DFT results

Q: What does DFT (PBEsol) give for tetragonal Al1 Ga2 P3 in I-4m2, no. 119 (at 1.5 GPa) (remark: without LO-TO splitting)?
A: The maximum zone-center phonon frequency (no LO-TO splitting) is 453 cm-1.

Task: estimate the CHGNet 0.3.0 (machine-learned potential) result for orthorhombic Ag2 K1 O4 Rb1 in Amm2, no. 38 (at 10 GPa).
Answer: mean atomic volume 15.1 Å3/atom

Task: estimate the HSE06 hybrid DFT result for tetragonal La2 O5 S2 Zr2 in I4/mmm, no. 139 (at 6 GPa).
Answer: calculated band gap E_g 3.14 eV

Task: estimate the DFT (PBEsol) result for GdLuCo2Si2 in Imma.
Answer: ΔH_f -0.80 eV per atom

Task: estimate the r2SCAN meta-GGA result for orthorhombic ZnSiN2 in Pna21 (-0.5% biaxial strain in the (001) plane).
Answer: calculated E_g^dir 4.177 eV

Q: What does optB88-vdW give for rutile germanium dioxide in P42/mnm, no. 136 (-0.75% biaxial strain in the (110) plane)?
A: The total energy per atom referenced to zero strain is 1.975 meV per atom and the average in-plane stress (σ_xx + σ_yy)/2 (tensile > 0) is -4.353 GPa.

Task: estimate the PET-OMat-S (machine-learned potential) result for orthorhombic Al3 Hf2 Zr1 in Cmmm, no. 65.
Answer: ΔH_f -0.38 eV per atom

Q: What does SevenNet-0 (machine-learned potential) give for monoclinic Cu2 Ni1 in C2/m, no. 12 (remark: without LO-TO splitting)?
A: The maximum zone-center phonon frequency (no LO-TO splitting) is 249 cm-1.